Computed values

| compound | space group | system | method | result |
|---|---|---|---|---|
| monoclinic AgCd2GaSe4 | Cm | (010) surface plane | HSE06, as a correction to r2SCAN+rVV10 | ionization energy of the lowest-energy surface (HSE06) 5.62 eV; electron affinity χ calculated with HSE06 4.90 eV |
| Ag8Mg3Ga4MoF28 | Pm | - | r2SCAN | formation energy from the elements -2.43 eV atom⁻¹ |